{"formula": "tetragonal Co2MgSc3", "sg": "P4/mmm, tetragonal", "xc": "r2SCAN", "net magnetic moment [μB/atom]": 0.2}
{"formula": "orthorhombic In2Co", "sg": "Fddd, orthorhombic", "xc": "r2SCAN", "remark": "the magnetic order is undecided", "net magnetic moment [μB/atom]": 0.0}
{"formula": "rhombohedral WDy6O12", "sg": "R-3, rhombohedral", "xc": "r2SCAN+rVV10", "remark": "4f moments left out", "net magnetic moment [μB/atom]": 0.0}
{"formula": "orthorhombic MgB2C2", "sg": "Pmmn, orthorhombic", "xc": "r2SCAN", "net magnetic moment [μB/atom]": 0.0}
{"formula": "monoclinic SnHgCu2TeSe3", "sg": "Cm, monoclinic", "xc": "r2SCAN", "net magnetic moment [μB/atom]": 0.0}
{"formula": "alpha-Cd3P2", "sg": "P42/nmc", "xc": "r2SCAN+rVV10", "net magnetic moment [μB/atom]": 0.0}
{"formula": "triclinic UK4O5", "sg": "P-1, triclinic", "xc": "r2SCAN", "net magnetic moment [μB/atom]": 0.0}
{"formula": "tetragonal HfMgN2", "sg": "I41/amd, tetragonal", "xc": "r2SCAN", "net magnetic moment [μB/atom]": 0.0}
{"formula": "tetragonal InAg2BSe4", "sg": "I-4, tetragonal", "xc": "HSE06", "net magnetic moment [μB/atom]": 0.0}
{"formula": "monoclinic Ta16NiBa7O48", "sg": "Cm, monoclinic", "xc": "PBEsol", "remark": "the magnetic order is undecided", "net magnetic moment [μB/atom]": 0.0}
{"formula": "garnet-type Zn3Ca3Te2O12", "xc": "HSE06", "net magnetic moment [μB/atom]": 0.0}
{"formula": "Zr6N5", "sg": "C2/m", "xc": "r2SCAN", "net magnetic moment [μB/atom]": 0.0}
{"formula": "Sr4OF6", "sg": "P42/nmc", "xc": "r2SCAN", "net magnetic moment [μB/atom]": 0.0}
{"formula": "hexagonal Hf2CAs", "sg": "P63/mmc, hexagonal", "xc": "r2SCAN", "net magnetic moment [μB/atom]": 0.0}
{"formula": "monoclinic Ta3GdO9", "sg": "C2/c, monoclinic", "xc": "r2SCAN+rVV10", "remark": "the magnetic order is undecided", "net magnetic moment [μB/atom]": 0.5}
{"formula": "KMnAs", "sg": "P4/nmm", "xc": "r2SCAN", "net magnetic moment [μB/atom]": 0.0}
{"formula": "orthorhombic Cu2PSe3", "sg": "Imm2, orthorhombic", "xc": "r2SCAN", "net magnetic moment [μB/atom]": 0.0}
{"formula": "PbMg8Hg7Zn16S32", "sg": "P-42m", "xc": "r2SCANh", "net magnetic moment [μB/atom]": 0.0}
{"formula": "tetragonal CuNaTe", "sg": "P4/nmm, tetragonal", "xc": "HSE06", "net magnetic moment [μB/atom]": 0.0}
{"formula": "orthorhombic CuLaBaS3", "sg": "Cmcm, orthorhombic", "xc": "r2SCAN", "net magnetic moment [μB/atom]": 0.0}
{"formula": "orthorhombic BaZnC2N4", "sg": "Pbca, orthorhombic", "xc": "r2SCAN", "net magnetic moment [μB/atom]": 0.0}
{"formula": "tetragonal YNaTe4", "sg": "P4/nbm, tetragonal", "xc": "r2SCAN", "net magnetic moment [μB/atom]": 0.0}
{"formula": "La3VO6", "sg": "Cmc21", "xc": "r2SCAN+U+rVV10", "remark": "the magnetic order is undecided", "net magnetic moment [μB/atom]": 0.2}
{"formula": "Ti2CCl2 MXene", "xc": "r2SCAN", "net magnetic moment [μB/atom]": 0.0}